{"formula": "Na3Cu3P2S8", "sg": "P1", "xc": "HSEsol", "calculated band-gap energy [eV]": 3.08}
{"formula": "Bi2InS4I(010) surface", "sg": "No. 12", "case": "thickness t = 3.9 Å", "xc": "PBEsol", "calculated band-gap energy [eV]": 2.21}